Calculated properties

We ran LDA on VNbTa4N6 [P3] and found that its D(E) averaged from about 0.4 eV below to about 0.4 eV above EF is 0.189 states/eV per atom and its enthalpy of mixing ΔH_mix from the P-6 end members Ta5VN6 and Nb5VN6 is -3.392 meV/atom. We ran PBEsol on a Ga dopant on a Si site (GaSi) in Si4GeC3 [P-43m] (1 out of 16) and found that its D(E) averaged from about 0.4 eV below to about 0.4 eV above EF is 0.184 states/eV per atom.